r²SCAN+U predicts that monoclinic Fe₃MnLi₄O₈ (C2/m, #12) has a maximum on-site magnetic moment of 3.98 μ_B, a spontaneous magnetization of 0.88 T and an energy by which FM order is favored over the best competing order of -21 meV per magnetic atom.
r²SCAN+rVV10 gives orthorhombic ReAu₂Br₂Cl₄ (P2₁2₁2, #18) a maximum on-site magnetic moment of 1.55 μ_B, a spontaneous magnetization of 0.00 T, a magnitude of the spin polarisation of the Fermi-level density of states of 0.0 % and an energy by which FM order is favored over the best competing order of -40 meV per magnetic atom.
r²SCAN+rVV10 gives orthorhombic VTiO₄ (Cmc2₁, #36) (remark: the magnetic order is undecided) a maximum on-site magnetic moment of 0.83 μ_B.
r²SCAN+U predicts that triclinic FeMgO₂ (P1̄, #2) has a maximum on-site magnetic moment of 3.47 μ_B, a spontaneous magnetization of 0.60 T and an energy by which FM order is favored over the best competing order of -24 meV per magnetic atom.